{"compound": "C8H9NO6", "space_group": "P-1", "method": "r²SCAN+rVV10", "nearest neighbours (H–O) [Å]": 0.98, "nearest neighbours (H–N) [Å]": 1.04, "nearest neighbours (C–H) [Å]": 1.08, "nearest neighbours (C–O) [Å]": 1.21}
{"compound": "CsRbGeF6", "space_group": "P312", "method": "r²SCAN", "nearest neighbours (Ge–F) [Å]": 1.81, "nearest neighbours (Rb–F) [Å]": 2.74, "nearest neighbours (Cs–F) [Å]": 3.06}
{"compound": "Fe13Ge3", "space_group": "Pm-3m", "method": "r²SCAN", "nearest neighbours (Fe–Fe) [Å]": 2.46, "nearest neighbours (Fe–Ge) [Å]": 2.52}
{"compound": "Na2PmYS4", "space_group": "P2/m", "method": "r²SCAN", "nearest neighbours (Y–S) [Å]": 2.76, "nearest neighbours (Pm–S) [Å]": 2.81, "nearest neighbours (Na–S) [Å]": 2.91}
{"compound": "FrTbCdSe3", "space_group": "Cmcm", "method": "r²SCAN+rVV10", "nearest neighbours (Cd–Se) [Å]": 2.59, "nearest neighbours (Tb–Se) [Å]": 2.91, "nearest neighbours (Fr–Se) [Å]": 3.67}
{"compound": "Tl2PO3", "space_group": "Pbca", "method": "r²SCAN", "nearest neighbours (P–O) [Å]": 1.53, "nearest neighbours (Tl–O) [Å]": 2.51}
{"compound": "Co2FeO4", "space_group": "Imma", "method": "r²SCAN+U", "nearest neighbours (Co–O) [Å]": 1.93, "nearest neighbours (Fe–O) [Å]": 2.00}
{"compound": "ScTa(PO4)2(SO4)", "space_group": "Cc", "method": "r²SCAN", "nearest neighbours (S–O) [Å]": 1.44, "nearest neighbours (P–O) [Å]": 1.49, "nearest neighbours (Ta–O) [Å]": 1.89, "nearest neighbours (Sc–O) [Å]": 2.02}
{"compound": "Ba5Re3O15Cl", "space_group": "P6_3cm", "method": "r²SCAN", "nearest neighbours (Re–O) [Å]": 1.74, "nearest neighbours (Ba–O) [Å]": 2.72, "nearest neighbours (Ba–Cl) [Å]": 3.35}
{"compound": "C17H18O4", "space_group": "Cc", "method": "r²SCAN+rVV10", "nearest neighbours (H–O) [Å]": 0.97, "nearest neighbours (C–H) [Å]": 1.08, "nearest neighbours (C–C) [Å]": 1.35, "nearest neighbours (C–O) [Å]": 1.35}
{"compound": "Ba2Pd6AlGe", "space_group": "C2/m", "method": "r²SCAN", "nearest neighbours (Pd–Ge) [Å]": 2.49, "nearest neighbours (Pd–Al) [Å]": 2.52, "nearest neighbours (Ba–Pd) [Å]": 3.20}
{"compound": "Cu6ZnSn", "space_group": "P-6m2", "method": "r²SCAN", "nearest neighbours (Cu–Cu) [Å]": 2.51, "nearest neighbours (Cu–Zn) [Å]": 2.63, "nearest neighbours (Cu–Sn) [Å]": 2.65}
{"compound": "CePtGa3", "space_group": "I4mm", "method": "r²SCAN", "nearest neighbours (Pt–Ga) [Å]": 2.44, "nearest neighbours (Ce–Ga) [Å]": 3.20}
{"compound": "BiRhTe", "space_group": "Pmn21", "method": "r²SCAN", "nearest neighbours (Rh–Te) [Å]": 2.64, "nearest neighbours (Bi–Rh) [Å]": 2.71}
{"compound": "Ta2CoRhSn2", "space_group": "Pm", "method": "r²SCAN", "nearest neighbours (Ta–Co) [Å]": 2.52, "nearest neighbours (Co–Sn) [Å]": 2.56, "nearest neighbours (Ta–Rh) [Å]": 2.62}
{"compound": "TaFeCoAl", "space_group": "F-43m", "method": "r²SCAN", "nearest neighbours (Fe–Al) [Å]": 2.57, "nearest neighbours (Ta–Co) [Å]": 2.57, "nearest neighbours (Ta–Fe) [Å]": 2.57}
{"compound": "zirconium disulfide", "space_group": "C2/m", "method": "r²SCAN", "nearest neighbours (Zr–S) [Å]": 2.54}
{"compound": "alpha-LiGaSiO4", "method": "r²SCAN", "nearest neighbours (Si–O) [Å]": 1.62, "nearest neighbours (Ga–O) [Å]": 1.83, "nearest neighbours (Li–O) [Å]": 1.92}
{"compound": "Ca2NiAtO6", "space_group": "P2_1/c", "method": "r²SCAN+U", "nearest neighbours (Ni–O) [Å]": 2.06, "nearest neighbours (At–O) [Å]": 2.09, "nearest neighbours (Ca–O) [Å]": 2.34}
{"compound": "Sc4GeAsS2", "space_group": "P2/m", "method": "r²SCAN", "nearest neighbours (Sc–Ge) [Å]": 2.66, "nearest neighbours (Sc–As) [Å]": 2.68, "nearest neighbours (Sc–S) [Å]": 2.68}
{"compound": "HfTi3Ta", "space_group": "P-1", "method": "r²SCAN", "nearest neighbours (Ta–Ta) [Å]": 2.71, "nearest neighbours (Ti–Ti) [Å]": 2.74, "nearest neighbours (Hf–Ti) [Å]": 2.89}
{"compound": "DyCu6O8Cl", "space_group": "Fm-3m", "method": "r²SCAN", "nearest neighbours (Cu–O) [Å]": 1.91, "nearest neighbours (Dy–O) [Å]": 2.30, "nearest neighbours (Cu–Cl) [Å]": 3.24}
{"compound": "BaAgAuZn", "space_group": "R3m", "method": "r²SCAN", "nearest neighbours (Au–Zn) [Å]": 2.70, "nearest neighbours (Ag–Zn) [Å]": 2.73, "nearest neighbours (Ba–Ag) [Å]": 3.33}
{"compound": "TiCu2Zn", "space_group": "Fm-3m", "method": "r²SCAN", "nearest neighbours (Cu–Zn) [Å]": 2.57, "nearest neighbours (Ti–Cu) [Å]": 2.57}